[DFT-r2SCAN] BiAgSr3O6 [No. 167]: electrons per atom (filled shells, Ag 4d) = 9.9, band centre from the valence band top (filled shells, Ag 4d) = -2.01 eV, electrons per atom (filled shells, Bi 6s) = 1.0, band centre from the valence band top (filled shells, Bi 6s) = -8.80 eV, electrons per atom (filled shells, Bi 6p) = 1.1, band centre from the valence band top (filled shells, Bi 6p) = -4.14 eV
[DFT-r2SCAN] AuAg4La5 [No. 123]: electrons per atom (filled shells, La 5d) = 2.2, band centre from the Fermi level (filled shells, La 5d) = -1.85 eV, electrons per atom (filled shells, La 4f) = 0.2, band centre from the Fermi level (filled shells, La 4f) = -1.62 eV, electrons per atom (filled shells, Ag 4d) = 9.7, band centre from the Fermi level (filled shells, Ag 4d) = -5.04 eV
[r²SCAN+rVV10] VAuRb2S4 [No. 70]: electrons per atom (filled shells, S 3p) = 4.7, band centre from the valence band top (filled shells, S 3p) = -2.83 eV
[DFT-r2SCAN] Ga3Pd2Mg2 [No. 12]: electrons per atom (filled shells, Pd 4d) = 9.4, band centre from the Fermi level (filled shells, Pd 4d) = -3.91 eV, electrons per atom (filled shells, Ga 4s) = 1.2, band centre from the Fermi level (filled shells, Ga 4s) = -6.70 eV, electrons per atom (filled shells, Ga 4p) = 2.5, band centre from the Fermi level (filled shells, Ga 4p) = -3.50 eV
[DFT-r2SCAN] RuLa2Ge3 [No. 69]: electrons per atom (filled shells, Ge 4s) = 1.3, band centre from the Fermi level (filled shells, Ge 4s) = -8.67 eV, electrons per atom (filled shells, Ge 4p) = 2.8, band centre from the Fermi level (filled shells, Ge 4p) = -2.85 eV
[DFT-r2SCAN] NiSr2B10 [No. 55]: electrons per atom (filled shells, Ni 3d) = 8.6, band centre from the Fermi level (filled shells, Ni 3d) = -2.76 eV, electrons per atom (filled shells, B 2p) = 2.6, band centre from the Fermi level (filled shells, B 2p) = -4.23 eV
[DFT-r2SCAN] ZnRh2La2 [No. 71]: electrons per atom (filled shells, Zn 3d) = 9.9, band centre from the Fermi level (filled shells, Zn 3d) = -7.26 eV
[DFT-r2SCAN] Ga9Ir2 [No. 14]: electrons per atom (filled shells, Ir 5d) = 8.0, band centre from the Fermi level (filled shells, Ir 5d) = -3.62 eV, electrons per atom (filled shells, Ga 4s) = 1.1, band centre from the Fermi level (filled shells, Ga 4s) = -6.47 eV, electrons per atom (filled shells, Ga 4p) = 2.0, band centre from the Fermi level (filled shells, Ga 4p) = -4.35 eV